PBEsol ΔSCF on r2SCAN+rVV10 geometries gives an F atom (bonded to In of the surface) of reacted NF3 (split into N (on In and P), 2 × F (on P) and F (on In)) on clean InP(110) (areal coverage of 0.68 per square nanometer) (remark: its lab check passed, but had no case like this; other products may be lower) a F 1s BE (vs. E_vac of the adsorbate-free surface, one-point calibration to experiment) of 687.70 eV.